Simulation summary

(101) face of α-cristobalite (SiO2) bearing 4.9 single silanols (≡Si–OH) per square nanometre, reaction O-Si(SiCl3)Cl2* + glycol → O-Si(SiCl3)Cl(OCH2CH2OH)* + HCl (co-reactant's ligand exchange; following O-H* + Si2Cl6 → O-Si(SiCl3)Cl2* + HCl; the grafted Si is bonded to one O of the surface; SiCl3 = trichlorosilyl), simulation box cross-sectional area: 1.63 nm2 | r2SCAN+rVV10 | TS bond length of the new Si-O bond 1.72 Å | TS bond length of the new H-O bond 1.23 Å | TS bond length of the new H-Cl bond 1.91 Å | transition-state O-H bond length, shorter of the two bonds broken 1.02 Å | interatomic O-H distance at the TS for the longer of two bonds that break 1.17 Å | TS bond length of the scissile Si-Cl bond 3.29 Å
Si(100)-(2×1) passivated with one H per dimer atom (two per dimer), etch step (*Si)Si(OH)3 + H2O(g) + H2O(g) → *SiH + H2O(g) + Si(OH)4(g) (H2O breaking the last Si-Si back bond, with a second H2O as the proton's relay; once the site has reacted with 2 H2O), periodic surface cell, 1.18 nm² in area | r2SCAN+rVV10 (remark: the saddle may be that of another motion) | Si-O separation at the saddle point (bond formed in the reaction) 1.77 Å | O-H separation at the saddle point (bond formed in the reaction) 1.37 Å | Si-H separation at the saddle point (bond formed in the reaction) 4.53 Å | O-H distance at the transition state, a bond that the reaction breaks, shorter of two 0.98 Å | O-H interatomic distance at the saddle point, longer of two bonds the reaction breaks 1.10 Å | Si···Si separation in the transition state, a bond that is broken 3.48 Å